{"compound": "periclase (magnesium monoxide)", "system": "[110]–[001] shear strain: +3%", "observed": "unstrained MgO (Fm-3m): band gap 7.8 eV (direct)", "method": "GW (G0W0@PBE)", "computed band gap [eV]": 7.04}